Calculated properties

Within HSE06, Mg3TiNi2 (Fd-3m) (r2SCAN structure) is found to have a product of bulk resistivity and electron mean free path, ρ₀λ, for constant mean free path of 23.0 ×10⁻¹⁶ Ω m².
Within GGA-PBEsol, platinum bismuth selenide (Pt3Bi2Se2) (I213, no. 199) (r2SCAN structure) is found to have a product of bulk resistivity and electron mean free path, ρ₀λ, for constant mean free path of 32.6 ×10⁻¹⁶ Ω m².
Within HSE06, the Sr-Cu-Sn compound SrCu2Sn2 (C2/m, no. 12) (r2SCAN structure, axes b < c < a) is found to have a product of bulk resistivity and electron mean free path ρ_0λ (constant λ, conductivity averaged over directions) of 16.0 ×10⁻¹⁶ Ω m².
Within HSE06, SrAg4Sb2 (R-3m) (r2SCAN structure) is found to have a resistivity–mean free path product for transport along a, constant-λ approximation of 72.0 ×10⁻¹⁶ Ω m², a (ρ₀λ)_c, constant mean free path of 89.7 ×10⁻¹⁶ Ω m² and a product of bulk resistivity and electron mean free path ρ_0λ (constant λ, conductivity averaged over directions) of 77.1 ×10⁻¹⁶ Ω m².
Within LAK, the Ba-Pt compound BaPt5 (P6/mmm, no. 191) (r2SCAN structure) is found to have a resistivity–mean free path product for transport along a, constant-λ approximation of 17.4 ×10⁻¹⁶ Ω m², a (ρ₀λ)_c, constant mean free path of 10.4 ×10⁻¹⁶ Ω m² and a product of bulk resistivity and electron mean free path ρ_0λ (constant λ, conductivity averaged over directions) of 14.2 ×10⁻¹⁶ Ω m².
Within r²SCAN, the Li-Ga compound Li2Ga (Cmcm, no. 63) (r2SCAN structure, axes c < a < b) is found to have a resistivity–mean free path product for transport along a, constant-λ approximation of 16.8 ×10⁻¹⁶ Ω m², a b-axis ρ₀λ figure of merit in the constant-mean-free-path approximation of 21.0 ×10⁻¹⁶ Ω m², a (ρ₀λ)_c, constant mean free path of 11.8 ×10⁻¹⁶ Ω m² and a product of bulk resistivity and electron mean free path ρ_0λ (constant λ, conductivity averaged over directions) of 15.6 ×10⁻¹⁶ Ω m².
Within GGA-PBEsol, lanthanum iridium phosphide (LaIrP) (I41md, no. 109) (r2SCAN structure) is found to have a resistivity–mean free path product for transport along a, constant-λ approximation of 17.9 ×10⁻¹⁶ Ω m², a (ρ₀λ)_c, constant mean free path of 24.1 ×10⁻¹⁶ Ω m² and a product of bulk resistivity and electron mean free path ρ_0λ (constant λ, conductivity averaged over directions) of 19.6 ×10⁻¹⁶ Ω m².
the Sc-Cu-In compound ScCu4In (F-43m, no. 216) (r2SCAN structure) was studied in LAK, where its product of bulk resistivity and electron mean free path, ρ₀λ, for constant mean free path equals 112 ×10⁻¹⁶ Ω m².
Zr7As4 (C2/m) (r2SCAN structure, axes b < c < a) was studied in HSE06, where its product of bulk resistivity and electron mean free path ρ_0λ (constant λ, conductivity averaged over directions) equals 29.3 ×10⁻¹⁶ Ω m².
calcium nickel silicide (CaNi2Si) (P63/mmc, no. 194) was studied in r²SCAN (remark: not checked against measurements), where its resistivity–mean free path product for transport along a, constant-λ approximation equals 7.33 ×10⁻¹⁶ Ω m², its (ρ₀λ)_c, constant mean free path equals 35.9 ×10⁻¹⁶ Ω m² and its directionally averaged resistivity–mean free path product, constant-λ approximation equals 9.98 ×10⁻¹⁶ Ω m².
Within GGA-PBEsol, B19 AuCd (Pmma) (r2SCAN structure, axes b < a < c) is found to have a resistivity–mean free path product for transport along a, constant-λ approximation of 8.91 ×10⁻¹⁶ Ω m², a b-axis ρ₀λ figure of merit in the constant-mean-free-path approximation of 9.40 ×10⁻¹⁶ Ω m², a (ρ₀λ)_c, constant mean free path of 9.71 ×10⁻¹⁶ Ω m² and a product of bulk resistivity and electron mean free path ρ_0λ (constant λ, conductivity averaged over directions) of 9.32 ×10⁻¹⁶ Ω m².
Within r²SCAN, ZrSiTe (P4/nmm, no. 129) (r2SCAN structure) (remark: without dispersion, so weakly bound layers or chains may lie too far apart) is found to have a resistivity–mean free path product for transport along a, constant-λ approximation of 20.5 ×10⁻¹⁶ Ω m², a (ρ₀λ)_c, constant mean free path of 181 ×10⁻¹⁶ Ω m² and a product of bulk resistivity and electron mean free path ρ_0λ (constant λ, conductivity averaged over directions) of 29.1 ×10⁻¹⁶ Ω m².